Simulation summary

compound, symmetry, method, result
KCaBe2(BO3)2F, P-31c, DFT (r2SCAN), field gradient Vzz (K) -1.81 ×10²¹ V/m²; field gradient's asymmetry (K) 0.00; quadrupole coupling size (K) 2.64 MHz; highest NQR line (K) 1.32 MHz; field gradient Vzz (Ca) -2.83 ×10²¹ V/m²; field gradient's asymmetry (Ca) 0.00
Cd(NH3)2Br2, C2/m, r²SCAN+rVV10, field gradient Vzz (Br) -11.2 ×10²¹ V/m²; field gradient's asymmetry (Br) 0.23; quadrupole coupling size (Br) 83.5 MHz; highest NQR line (Br) 42.1 MHz
ordered Rb0.5K0.5BH4, R-3m, DFT (r2SCAN), field gradient Vzz (Rb) 0.58 ×10²¹ V/m²; field gradient's asymmetry (Rb) 0.00; quadrupole coupling size (Rb) 1.88 MHz; highest NQR line (Rb) 0.941 MHz; field gradient Vzz (K) -0.106 ×10²¹ V/m²; field gradient's asymmetry (K) 0.00
Ac2NiNpO8, P-1, r²SCAN+U, field gradient Vzz (Ni) -10.4 ×10²¹ V/m²; field gradient's asymmetry (Ni) 0.46; quadrupole coupling size (Ni) 40.7 MHz; highest NQR line (Ni) 21.1 MHz; field gradient Vzz (Ac) 31.2 ×10²¹ V/m²; field gradient's asymmetry (Ac) 0.84
Cs2AgCuBr4, Fddd, r²SCAN+rVV10, field gradient Vzz (Cu) 1.30 ×10²¹ V/m²; field gradient's asymmetry (Cu) 0.19; quadrupole coupling size (Cu) 6.91 MHz; highest NQR line (Cu) 3.47 MHz; field gradient Vzz (Br) 13.4 ×10²¹ V/m²; field gradient's asymmetry (Br) 0.98
InCrVCl6, P312, r²SCAN+U+rVV10, field gradient Vzz (In) -3.27 ×10²¹ V/m²; field gradient's asymmetry (In) 0.00; quadrupole coupling size (In) 61.0 MHz; highest NQR line (In) 10.2 MHz; field gradient Vzz (Cr) 0.27 ×10²¹ V/m²; field gradient's asymmetry (Cr) 0.00
Hf6CuSb2, P-62m, DFT (r2SCAN), field gradient Vzz (Cu) -1.13 ×10²¹ V/m²; field gradient's asymmetry (Cu) 0.00; quadrupole coupling size (Cu) 6.03 MHz; highest NQR line (Cu) 3.02 MHz; field gradient Vzz (Sb) 0.87 ×10²¹ V/m²; field gradient's asymmetry (Sb) 0.00
Nb2VS4, C2/m, DFT (r2SCAN), field gradient Vzz (Nb) -3.26 ×10²¹ V/m²; field gradient's asymmetry (Nb) 0.28; quadrupole coupling size (Nb) 25.3 MHz; highest NQR line (Nb) 4.18 MHz; field gradient Vzz (V) -1.06 ×10²¹ V/m²; field gradient's asymmetry (V) 0.65
MgAl2H8, P-3m1, r²SCAN+rVV10, field gradient Vzz (Mg) -0.101 ×10²¹ V/m²; field gradient's asymmetry (Mg) 0.00; quadrupole coupling size (Mg) 0.486 MHz; highest NQR line (Mg) 0.146 MHz; field gradient Vzz (Al) -2.43 ×10²¹ V/m²; field gradient's asymmetry (Al) 0.00
LaY2Mg3Rh2Pt, Amm2, DFT (r2SCAN), field gradient Vzz (Rh) -7.45 ×10²¹ V/m²; field gradient's asymmetry (Rh) 0.88
Ni2PdZn3, P4/mmm, DFT (r2SCAN), field gradient Vzz (Ni) -0.03 ×10²¹ V/m²; field gradient Vzz (Pd) 6.60 ×10²¹ V/m²; field gradient's asymmetry (Pd) 0.00; quadrupole coupling size (Pd) 105 MHz; highest NQR line (Pd) 31.6 MHz
Sr3Sc2ZrAs6, C2/m, r²SCAN+rVV10, field gradient Vzz (Sc) -0.16 ×10²¹ V/m²; field gradient's asymmetry (Sc) 0.08; quadrupole coupling size (Sc) 0.873 MHz; highest NQR line (Sc) 0.187 MHz; field gradient Vzz (Zr) 0.02 ×10²¹ V/m²